Calculated properties

Crystal  Space group  System  Theory  Remark  Result
V_O in a-In-Ga-O (In:Ga = 3:1)  -  S5 (180-atom structural model)  HISS + transition-state theory with r²SCAN prefactors  a learned potential made the glass; not checked against measurements; corrected for the glass's own relaxation  log10 of the defect's diffusivity in cm²/s (charge +2, at 100 °C) -25.8; log10 of the defect's diffusivity in cm²/s (charge +2, at 200 °C) -20.3; log10 of the defect's diffusivity in cm²/s (charge +2, at 300 °C) -16.8; log10 of the defect's diffusivity in cm²/s (charge +2, at 400 °C) -14.4
tetragonal (P42/nmc) Hf0.5Zr0.5O2 with Gd on 12.5% of the cation sites and compensating vacancies on 3.12% of the O sites  -  clamped to the polar phase's (111) plane at +2% biaxial strain, in its own lowest orientation, one quasi-random Hf14Zr14Gd4O62 cell  r²SCAN+rVV10  this method missed its lab check; the tetragonal cell is distorted, and is tetragonal only on average; linear only in small fields  mean static permittivity (at fixed strain) 43.8; static permittivity normal to the film (at fixed strain, with its fourfold axis at about 55° to the film's normal) 25.5; lowest principal static permittivity (at fixed strain) 24.3; middle principal static permittivity (at fixed strain) 36.2; highest principal static permittivity (at fixed strain) 71.0
dissociation of adsorbed (CH3)3CNH2 into adsorbed (CH3)3CNH and H on Mo(110)  -  -  optB88-vdW//rev-vdW-DF2  the same calculation in rev-vdW-DF2 missed its lab check  activation barrier from the adsorbed reactant 0.75 eV; energy of the transition state relative to the gas-phase reactant -0.65 eV
WSi2  I4/mmm  Cl_Si  r²SCAN + defect scattering theory  not checked against measurements; only the initial slope, as a whole at.% may add far less  residual resistivity in the dilute limit (averaged over directions) 204 μΩ cm per at.%; residual resistivity in the dilute limit (along a) 129 μΩ cm per at.%; residual resistivity in the dilute limit (along c) 355 μΩ cm per at.%
gaseous CH2FCN⁺  -  doublet, cation of: fluoroacetonitrile  ωB97X-D3(BJ)  -  Hirshfeld spin population on the C atom that bears no H 0.16; Hirshfeld spin population on the N atom 0.55
reaction RhO(MeCp)* → RhO* + (MeCp)* on Rh(111)  -  -  optB88-vdW//rev-vdW-DF2  the same calculation in rev-vdW-DF2 missed its lab check; close to its periodic image, so may depend on the cell's size; DFT didn't follow the whole path  activation barrier from the adsorbed reactant 0.76 eV
gaseous PMe(NCO)  -  name: (isocyanato)(methyl)phosphorus  ωB97M-V//ωB97X-D3(BJ)  not checked against measurements  adiabatic electron affinity 1.21 eV
the reaction CCCC(CF)O* → CCCC(C)O* + F* on Al-terminated θ-CuAl2(001)  -  -  optB88-vdW//rev-vdW-DF2  the same calculation in rev-vdW-DF2 missed its lab check; the surface itself rearranges  activation barrier from the adsorbed reactant 0.02 eV
bare buckled-dimer Si(100)-p(2×2) + F (13.5 nm⁻²)  -  recoil ejection of F from the surface, outward normal impulse on an outermost fluorine atom bound to 1 surface silicon atom, 1.18 nm² simulation cell at 0 K  r2SCAN  this method missed its lab check on differences between elements' cohesive energies  frozen-atom removal energy (to take neutral F far away with every atom frozen) 5.76 eV
gas-phase reaction NbOCl3 → NbCl3 + O  -  -  a collision-limit estimate on CCSD(T)//PBE0-D3(BJ) with Lindemann falloff  not checked against measurements  log10 of an upper bound on the rate constant in s⁻¹ (300 °C, in 100 Pa of N2) -48.8
aluminum- and scandium-doped Pca2_1 HfO2 with the two dopants on 6.25% and 6.25% of the cation sites respectively and 3.12% of the O sites vacant for charge compensation  -  0 GPa, one Hf28Al2Sc2O62 quasirandom supercell, spatially uniform +P to −P switching, cross-plane oxygen motion through Pbcm  LDA  the same calculation in r2SCAN+rVV10 missed its lab check; real films switch at far lower fields  intrinsic coercive field from the path's steepest slope (forward) 17.2 MV/cm; intrinsic coercive field from the path's steepest slope (backward) 16.1 MV/cm
rutile phase of TiO2  -  (001) film clamped to the lattice of RhO2, space group P42/mnm, the ideal rutile cell's axes a ≤ b, single domain at 0 K and fixed strain  LDA  the same calculation in r2SCAN+rVV10 missed its lab check; undoped rutile TiO2 comes out much too soft  permittivity between fields of ±1 MV/cm (normal to the film) 193; polarization induced by 1 MV/cm (normal to the film) 16.97 μC/cm²; energy density stored at 1 MV/cm (normal to the film) 8.20 J/cm³